Calculated properties

| crystal | symmetry | system | theory | result |
|---|---|---|---|---|
| L12 LaPd3 | Pm-3m | r2SCAN structure | r²SCAN with spin–orbit coupling | resistivity–mean free path product, constant-λ approximation 18.9 ×10⁻¹⁶ Ω m² |
| L12 ScGa3 | Pm-3m | r2SCAN structure | r²SCAN with spin–orbit coupling | resistivity–mean free path product, constant-λ approximation 9.25 ×10⁻¹⁶ Ω m² |
| MgPd2 | Pnma | r2SCAN structure, axes b < a < c | r²SCAN with spin–orbit coupling | a-axis ρ₀λ figure of merit in the constant-mean-free-path approximation 14.6 ×10⁻¹⁶ Ω m²; ρ₀λ product along b (constant mean free path approximation) 30.2 ×10⁻¹⁶ Ω m²; ρλ along the c axis at constant λ 16.3 ×10⁻¹⁶ Ω m²; resistivity scaling figure of merit ρλ (constant-λ approximation, from orientation-averaged σ) 18.4 ×10⁻¹⁶ Ω m² |
| Nb5Ni4P4 | I4/m, No. 87 | geometry optimized at the r²SCAN level | r²SCAN with spin–orbit coupling | a-axis ρ₀λ figure of merit in the constant-mean-free-path approximation 25.4 ×10⁻¹⁶ Ω m²; ρλ along the c axis at constant λ 21.2 ×10⁻¹⁶ Ω m²; resistivity scaling figure of merit ρλ (constant-λ approximation, from orientation-averaged σ) 23.8 ×10⁻¹⁶ Ω m² |